First-principles data

Zr₅ScN₆ (C2/m, No. 12), substitutional C on the N site (site 1 of 2), 1 of 18 replaced
functional: GAM
substitution energy: 1.35 eV

Ga₄C₃ (C2/m, No. 12)
functional: r²SCAN
onset of strong absorption (10 per μm): 2.633 eV
reflectance at 589 nm: 31.89 %
refractive index at 589 nm: 3.590
extinction coefficient at 193 nm: 2.224

Ga₂ZnCu₂S₅ (Cm, No. 8)
functional: GGA-PBEsol
onset of strong absorption (10 per μm): 2.270 eV
reflectance at 589 nm: 27.27 %
refractive index at 589 nm: 3.131
extinction coefficient at 589 nm: 0.394
refractive index at 193 nm: 2.491
extinction coefficient at 193 nm: 2.176

FeBi2F8 (C2/m), (001) surface, 8.8 Å film
functional: r²SCAN+rVV10
surface energy: 0.48 J/m2